HSE06-D3(BJ)//r2SCAN+rVV10 gives the etch step (*O)3Si(NH2) + HCl(g) → (*O)2SiCl(NH2) + *OH (HCl breaking the Si-O back bond) on (101) α-cristobalite SiO2 bearing 4.9 NH2 groups per nm² (1.63 nm² surface cell) (remark: the surface is metastable, as it has a lower form) a calculated electronic band gap of the thin slab prior to the step, with surface states included of 6.06 eV, a vacuum-aligned HOMO level of the starting slab of -6.70 eV, a slab LUMO energy vs. vacuum before the reaction step of -0.63 eV, a calculated E_gap (thin slab, incl. surface states, TS) of 6.06 eV and a calculated Eg of the thin slab with adsorbed products, surface states included of 5.91 eV.

r2SCAN+rVV10 gives the etch step (*Si)GeH2Cl + H2O(g) → *SiH + GeH2Cl(OH)(g) (H2O breaking the last Ge-Si back bond) on Si(111), with one H on each top Si atom (1.15 nm² cell) (remark: its k-points omit Γ, so the gap may be too wide) a calculated electronic band gap of the thin slab prior to the step, with surface states included of 1.43 eV, a calculated E_gap (thin slab, incl. surface states, TS) of 1.43 eV and a calculated thin-slab E_gap incl. surface states after reaction and desorption of any volatile product of 1.43 eV.

HSE06-D3(BJ)//r2SCAN+rVV10 predicts that the etch step (*Ge)2(*GeH)Ge(OH) + H2O(g) + NH3(g) → (*Ge)2Ge(OH)2 + *GeH2 + NH3(g) (H2O breaking the Ge-Ge dimer bond, with NH3 as the proton's relay) on Ge(100)-(2×1), with one H on each dimer atom (1.28 nm² cell) (remark: its k-points omit Γ, so the gap may be too wide; other bonds change too) has a calculated thin-slab E_gap incl. surface states after reaction and desorption of any volatile product of 1.83 eV, a slab HOMO energy vs. vacuum after reaction, with any gas-phase product removed of -4.98 eV and a vacuum-aligned lowest unoccupied level of the product slab, free of gaseous products of -3.15 eV.